Simulation summary

Task: estimate the PBEsol result for Hf2ZrTiSi4 (Pm).
Answer: shortest distance from Hf to its first shell of neighbours 2.648 Å and longest distance from Hf to its first shell of neighbours 2.906 Å